Calculated properties

With DFT-r2SCAN, we obtain for ZrTi2Pt4Si4 in #44 a mean distance from Ti to its 6 nearest neighbours of 2.827 Å. With DFT-r2SCAN, we obtain for ZrTi2Ni4Ge4 in #44 a mean distance from Ti to its 6 nearest neighbours of 2.729 Å. With DFT-r2SCAN, we obtain for TiTeSe4O12 in P-1 a mean distance from Ti to its 6 nearest neighbours of 1.955 Å.